First-principles data

8-formula-unit BaZrO₃ perovskite supercell with 4 Ca substituted for Ba, one special quasirandom structure, stress-free; LDA (remark: not checked against measurements; the perovskite cell's tilts and polarity may come from its cation order); relative energy ΔE referenced to 0.5 perovskite BaZrO₃ and 0.5 perovskite CaZrO₃: 180.9 meV per formula unit